crystal & symmetry & functional & formation energy [eV/atom] \\
\hline
BiSn2Nb & P-1 & r²SCAN+rVV10 & -0.07 \\